Calculated properties

Crystal, Space group, Method, Remark, Calculated bandgap [eV], expt.
triclinic Br2 Cl6 Mo1 Tl3, P-1, DFT-HSE06, -, 1.4, -
C13H13Cl2CuN3OS, P-1, DFT-HSE06, -, 2.3, -
trigonal CsLiThF6 (cesium lithium thorium fluoride), P312, DFT-HSE06, -, 8.2, -
orthorhombic FrLiAmO3 (francium lithium americium oxide), Cmcm, DFT-HSE06, -, 1.2, -
trigonal Ge1 Mo1 O6 Pa1, P-31c, DFT-HSE06, -, 3.1, -
tetragonal Ag2CdO4 (silver cadmium oxide), I41/amd, DFT-r2SCAN, -, 0.8, -
BaIn2PaBr8, P2/m, r2SCAN+rVV10, -, 1.1, -
tetragonal intermetallic Sc5Mg2Ir2Pd, P4/mbm, DFT-r2SCAN, -, 0.0, -
cubic ordered Rb0.75K0.25F, Pm-3m, DFT-HSE06, -, 7.7, -
La4RuIr, Cmmm, DFT-r2SCAN, -, 0.0, -
orthorhombic Er2CrS4 (erbium chromium sulfide), Pca21, DFT-HSE06, 4f levels left out, 1.2, -
monoclinic Na2MgNpSe4 (sodium magnesium neptunium selenide), P2/m, DFT-HSE06, -, 2.0, -
trigonal ordered SnI1.75Br0.25, P3m1, r2SCAN+rVV10, -, 1.8, -
Remeika phase Nd3Co4Sn13, Pm-3n, DFT-r2SCAN, 4f levels left out, 0.0, -
Fr3NpF6, C2/m, DFT-HSE06, -, 1.8, -
Cr2S3, R-3m, DFT-HSE06, -, 2.1, Cr2S3 (phase not stated): band gap 0.9 eV (n-type)